r²SCAN with a full core hole gives an O atom (neighbours Ga at 1.80 Å (which has 4 O), Zn at 1.96 Å (4 O), Zn at 1.96 Å (4 O)) in a-InGaZnO (In:Ga:Zn = 1:1:2) (defect-free, quenched sample 2, 1 eV broadening, energy scale calibrated to ZnO's measured peak) (remark: such values missed their lab check; a learned potential made the glass) an O K-edge XANES onset energy at σ = 0.25 Mb of 532.12 eV, an absorption-weighted mean photon energy ⟨E⟩ at the O K edge from 528 to 548 eV of 538.51 eV, an oxygen K-edge absorption peak energy (1st of 3 peaks) of 535.5 eV, a photon energy of O K-edge absorption peak 2 of 3 of 537.1 eV and a position of the 3rd of 3 oxygen K-edge X-ray absorption peaks of 541.1 eV.
optB88-vdW//rev-vdW-DF2 predicts that SiH2Cl2* → SiHCl2* + H* on Cu(111) (remark: the same calculation in rev-vdW-DF2 missed its lab check) has an Ea from the adsorbed reactant of 0.05 eV and a transition-state energy referenced to the vapor-phase reactant of -0.31 eV.
rev-vdW-DF2 on r²SCAN+rVV10 geometries predicts that one Ir adatom on a free-standing one-layer h-BN sheet with a single B vacancy whose 3 rim atoms are O in place of the host atoms (remark: the same calculation in r2SCAN+rVV10 missed its lab check) has an adsorption energy at the most stable site, relative to the isolated atom (positive = bound) of 1.79 eV, an ETS (through-sheet penetration, free atom = 0) of 0.03 eV, an energy at the most stable site relative to an adatom on the pristine sheet of -0.80 eV and a transition-state energy for passing through the sheet, relative to an adatom on the pristine sheet of 1.02 eV.
RPBE-D3//r²SCAN+rVV10 gives N2H4 on fluorinated wurtzite ZnO(10-10), surface F density 11.9 × 10¹⁴ cm⁻² (coverage 0.75 per nm², intact) (remark: not checked against measurements; the surface is metastable, as it has a lower form; a bond of the surface opens) a binding energy to the surface (negative if bound) of -1.56 eV.
RPBE//rev-vdW-DF2 gives CCHCHCHCC* → CCCHCHCC* + H* on Mo(321) (remark: not checked against measurements) an energy of reaction with all species adsorbed separately of -0.32 eV.
optB88-vdW//rev-vdW-DF2 gives dissociation of adsorbed OH into H* and O* on Rh(111) at an O precoverage of 9.9 nm⁻² (1.01 nm² cell) (remark: the same calculation in rev-vdW-DF2 missed its lab check on clean surfaces' barriers; the layer rearranges into a higher form than its reference, and a lower one may exist; the search may have missed a lower arrangement of the layer; the products may have a lower form, or attract) a reverse Ea relative to isolated adsorbed products of 0.63 eV.
r²SCAN gives a defect pair of carbon substituting for oxygen and silicon substituting for hafnium in ZrHfO4 (No. 7) (polar orthorhombic phase, Hf and Zr in alternate (001) planes, charge +4, at a 4-fold site of O, C1 symmetry, local vibrational mode: the 5th highest of 5) (remark: may lie within the host's longitudinal optical band) a proportion of the vibrational mode's kinetic energy localised on the silicon of the defect of 0.04 and a fraction of the mode's kinetic energy on one O atom 1.85 Å from the defect Si atom of 0.03.
LC-ωPBE-D3(BJ)/SMD//B3LYP-D4 gives Si–Ge bond cleavage in Si(GeH3)2(OH)-GeH3 (a cluster model of SiGe) by HF2⁻ in aqueous solution (3 further explicit waters, etchant at 1 mol/L, associative path) (remark: this method missed its lab check) a free energy of the pre-reaction complex with respect to the isolated reactants at 25 °C of 23.2 kJ/mol, a free energy of TS1 with respect to the isolated reactants at 25 °C (Si–F formation with 2 H transfers) of 62.6 kJ/mol, a relative free energy ΔG of the adduct IM1 at 25 °C (separated reactants taken as zero) of 50.3 kJ/mol, a ΔG of TS2 vs. separated reactants (Si–Ge cleavage, 25 °C) of 79.4 kJ/mol, a Gibbs free energy change ΔG from the free reactants to the 3rd intermediate (bond broken, central atom bearing a new group) at 25 °C of 83.4 kJ/mol and a G_rel of the 4th TS (H transfer, 25 °C, zero at separated reactants) of 84.9 kJ/mol.
PBEsol + Boltzmann transport with a constant mean free path gives LiNi2P2 (I4/mmm) (r2SCAN structure) (remark: the same calculation in r2SCAN missed its lab check; a component's sign depends on the scattering that is assumed) an ordinary Hall coefficient R0 at 295 K in a weak field parallel to a (negative for electron-like carriers) of -1.90 ×10⁻¹⁰ m³/C, an ordinary weak-field Hall coefficient at 295 K with the field along the c axis (negative for electron-like carriers) of 0.490 ×10⁻¹⁰ m³/C and an ordinary Hall coefficient R0 in the weak-field limit at 295 K, averaged over directions (negative for electron-like carriers) of -1.10 ×10⁻¹⁰ m³/C.
harmonic transition-state theory on optB88-vdW//rev-vdW-DF2 predicts that the elementary step SiClF* + * → SiF* + Cl* on NbSi2(10-12) with Si termination (remark: the same calculation in rev-vdW-DF2 missed its lab check on barriers) has a log10(kf/s⁻¹) at 200 °C of 9.2, a log10(kf/s⁻¹) at 300 °C of 9.7, a log10(kf/s⁻¹) at 400 °C of 10.1 and a log10(k_rev/s⁻¹) at 300 °C, per site at unit coverages of 4.7.
rev-vdW-DF2 gives a graphene-supported single Ni adatom (remark: the same calculation in r2SCAN+rVV10 missed its lab check on barriers) an adatom migration barrier for hopping in the most favourable direction of 0.192 eV.
rev-vdW-DF2//r²SCAN+rVV10 gives the reaction Sb (second layer) + Si (top layer) → Sb (top layer) + Si (second layer) (direct exchange between the top two layers; the two bonded atoms swap places directly, with no adatom or vacancy to help) on biaxially strained (−1.5%) clean Si(001)-(2×1) (2.29 nm² cell) (remark: not checked against measurements) a forward activation energy of 0.49 eV and a reverse activation barrier Ea(rev) of 1.70 eV.